Computed values

| Crystal | Symmetry | Case | Method | Result |
|---|---|---|---|---|
| MnP-type WP | Pnma | -1% uniaxial strain along [100] | MACE-MPA-0 (machine-learned potential) | strain energy E_s 1.254 meV/atom; uniaxial stress σ (positive in tension) -2.705 GPa |
| Ag3AsO4 | P-43n, no. 218 | under biaxial strain of +2% in the (001) plane | r2SCAN meta-GGA | strain energy E_s 3.066 meV/atom; half-trace of the in-plane stress tensor (compression negative) 1.642 GPa |
| GeSi10C | P3m1 | -0.75% biaxial strain in the (11-20) plane | r2SCAN+rVV10 | strain energy E_s 1.344 meV/atom; half-trace of the in-plane stress tensor (compression negative) -1.657 GPa |
| yttrium scandium indium nitride (YScInN3) | P3m1, no. 156 | (0001) biaxial strain, ε_∥ = -3%, ε_⊥ = 0 | DFT-LDA | strain energy E_s 36.89 meV/atom; half-trace of the in-plane stress tensor (compression negative) -17.07 GPa |